DFT results

Q: What does r2SCAN+rVV10 give for a free-standing (110) slab of polar orthorhombic (Pca21) HfO₂ with 8 cation layers (polar axis: c, adsorbate: O as peroxide, atoms added per face per cell: 1, cell area: 36 Å²) (remark: not checked against measurements)?
A: The energy change from the bare film (per O added as a peroxide, taking up O2, negative if favorable) is -0.039 eV, the magnitude of the difference between its faces' vacuum levels is 0.01 eV and the change in ionisation energy from the bare film (from the bulk band edge, mean of both faces) is 1.19 eV.